cotunnite-type CaH₂ (Pnma, #62), biaxially strained by -1.6% in the (010) plane | HSE06@PBE | theoretical band gap: 4.12 eV
SnZnO₃ (R3m, #160), biaxially strained by +1.2% in the (0001) plane | LDA | theoretical band gap: 0.18 eV; vs experiment: SnZnO3 (phase not stated): band gap = 3.5 eV (1e+20 carriers per cm³)
CuRuTaTi (F-43m, #216), at p = 2 GPa | PBE | volume: 15.1 Å³/atom
Sb2Te3 (Pnma), +3% biaxial strain in the (100) plane, other dimensions held | LDA (remark: doubtful) | hole mass (harmonic mean over directions): 0.399 m_e; vs experiment: unstrained Sb2Te3 (R-3m): hole mass = 0.34 m_e (300 K)
ordered CdS₀.₂Se₀.₈ (R3m, #160), biaxially strained by +3% in the (001) plane | PBEsol | mean electron effective mass: 0.06 m_e
PdAuSi₂ (Cmcm, #63) | optB88-vdW | volume: 16.7 Å³/atom
TiHfPb₂O₆ (R3m, #160) | MACE-MPA-0 (machine-learned potential) | lowest optical phonon at the zone centre (negative if imaginary): -30.89 cm⁻¹
wurtzite CdS (P6₃mc, #186) | GW (G0W0 from PBE) | theoretical band gap: 1.80 eV; vs experiment: band gap = 2.4 eV (bulk)